With transition-state theory on r²SCAN+rVV10, we obtain for the reaction N-H* + MoOF4 → N-MoF4(OH)* on AlN(0001) with 0.75 ML NH2 + 0.25 ML NH3 on the surface Al atoms (10 Pa gas pressure, 1.00 nm² cell) (remark: this method missed its lab check on sticking probabilities; a lower path may exist; includes a surface proton's move; other bonds change too; the polar slab has an unscreened field; the product can fall back, so it assumes a further step that takes 1 s; with estimated vibrations) a log10 of net reaction events per site per second at 150 °C, disregarding competing reactions of 0.6, a log10 of net reaction events per site per second at 250 °C, disregarding competing reactions of -2.0, a log10 of net reaction events per site per second at 350 °C, disregarding competing reactions of -3.8 and a log10 of net reaction events per site per second at 450 °C, disregarding competing reactions of -5.0.
With CCSD(T)//ωB97X-D3(BJ), we obtain for the gas-phase dissociative ionization e⁻ + RhCl(PF3) → RhCl⁺ + PF3 + 2 e⁻ (remark: not checked against measurements; a ground state's spin is unsure) a thermochemical onset at 0 K of 10.85 eV.
With RPBE//rev-vdW-DF2, we obtain for the elementary step CH3CHCH2* → CH2CHCH2* + H* on O-covered Ir(211) with 3.7 preadsorbed O atoms per nm² (slab area 1.09 × 10⁻¹⁴ cm² per cell) (remark: the barrier may be too high, as the path starts above the reactants' lowest state) a reaction barrier measured from the adsorbed reactant of 0.71 eV, a reverse activation barrier from the separately adsorbed products of 0.57 eV and a TS energy shift, covered minus clean surface, gas-referenced of 1.09 eV.
With r²SCAN, we obtain for a free-standing 0.83 nm diameter [100] nanowire of IrAl (Pm-3m) (12 atoms per repeat, as Al6Ir6, 300 K, current along the wire, by projection on atomic spheres) a fraction of the ballistic conductance carried by undercoordinated atoms of 84.0 %.
Calculations on the reaction CoH(PF3)4(g) + 3/2 SiH3Cl(g) → CoSi(s) + 1/2 SiHCl3(g) + 4 PF3(g) + 5/2 H2(g) with optB88-vdW//rev-vdW-DF2 (remark: this method missed its lab check, putting depositions too far uphill) yield an electronic reaction energy ΔE_r of 0.82 eV, a Gibbs free energy of reaction at 200 °C and 1 bar partial pressure of each gas of -2.54 eV, a Gibbs free energy of reaction at 300 °C and 1 bar partial pressure of each gas of -3.17 eV and a Gibbs free energy of reaction at 400 °C and 1 bar partial pressure of each gas of -3.79 eV.
With HSE06 on r²SCAN geometries, we obtain for an O atom (bonded to 1 In and 3 Zn at 1.88 to 2.32 Å) in a-InGaZnO (In:Ga:Zn = 5:1:6) (pristine structure from quench run 1) (remark: such values missed their lab check; a learned potential made the glass) a ¹⁷O C_Q of 3.66 MHz.
With LAK on r²SCAN geometries, we obtain for an O atom (bonded to 1 In and 4 Zn at 2.00 to 2.47 Å) in a-In-Zn-O (cation ratio In:Zn = 1:3) (pristine structure from quench run 3) (remark: such values missed their lab check; a learned potential made the glass) a ¹⁷O C_Q of 1.72 MHz.
With PBEsol ΔSCF on r²SCAN+rVV10 geometries, we obtain for a Si atom (in C4H10O2Si; bonded to 2 O, and to 2 O of the surface) of the adsorbed product of the step O-H* + O-Si(OEt)3* → (O)2Si(OEt)2* + EtOH (earlier: Si(OEt)4 binds at O-H and loses OEt as EtOH) on amorphous SiO2 with 4.1 OH per nm² (coverage 0.69 per nm²) (remark: its lab check passed, but had no case like this; one small patch, and a learned potential made the glass; the surface is metastable, as it has a lower form; the product may have lower forms) a Si 2p3/2 core ionization energy (relative to the vacuum level of the surface with no adsorbate, calibrated using one experimental peak) of 108.38 eV and an E_B(Si 2p3/2) − E_B(substrate Si 2p3/2) of -0.21 eV.